Simulation summary

## AgCdAlTe<sub>3</sub> (Cm, #8), +1.6% equibiaxial strain in (001)
MS0 results
remark: doubtful
directionally averaged hole effective mass (harmonic mean): 0.250 m_0

## COS (R3m, #160), P = 3 GPa
optB88-vdW results
directionally averaged hole effective mass (harmonic mean): 2.670 m_0